Simulation summary

Q: What does linear response in r2SCAN give for TiNbAs [Pnma]?
A: The r2SCAN electron-phonon coupling strength is 0.35.

Task: estimate the r²SCAN result for BiGaS3 [No. 11].
Answer: electronic contribution to the dielectric constant from r2SCAN 6.93

Q: What does r²SCAN give for AgIn5S8 [F-43m]?
A: The total magnetic moment per atom is 0.00 Bohr magnetons per atom.

Q: What does mBJ give for AgGaMo2O8 [No. 15]?
A: The mBJ-calculated energy gap Eg is 1.48 eV.